Calculated properties

amorphous HfO2 with 6.7 F per nm², methoxo(methyl)bis(methylcyclopentadienyl)hafnium adsorbed, 1.19 nm² cell, gas at 10 Pa | transition-state theory on rev-vdW-DF2//r2SCAN+rVV10 (remark: not checked against measurements; one patch of a glass that a learned potential made; the slab has a lower form) | base-10 logarithm of the equilibrium fractional coverage of the intact adsorbate at 250 °C, without reactions: -2.5
(2×2)-O/Ru(0001) with 1/4 ML of O at hcp sites, reaction HfCp(NMe2)3 → C11H22HfN3* + H* (by C-H scission, on the surface's metal atoms; HfCp(NMe2)3 = (cyclopentadienyl)tris(dimethylamido)hafnium), 10 Pa gas pressure, 1.01 nm² cell | transition-state theory on optB88-vdW//r2SCAN+rVV10 (remark: r2SCAN+rVV10 missed its lab check on sticking probabilities; assumes that the H is carried off; crowded by its periodic images; the adsorbed molecule has a nearly broken bond; with estimated vibrations) | base-10 logarithm of the per-site net rate in s⁻¹ at 150 °C, assuming no competing reactions: 4.1 | base-10 logarithm of the per-site net rate in s⁻¹ at 250 °C, assuming no competing reactions: 4.1 | base-10 logarithm of the per-site net rate in s⁻¹ at 350 °C, assuming no competing reactions: 4.0 | base-10 logarithm of the per-site net rate in s⁻¹ at 450 °C, assuming no competing reactions: 4.0